When MgZr₃Ru₂ in #123 is calculated with DFT-r2SCAN, the lightness (L*) is 79, the CIE 1976 a* coordinate is 2, the CIELAB b* is 8 and the CIE 1976 a,b chroma is 9.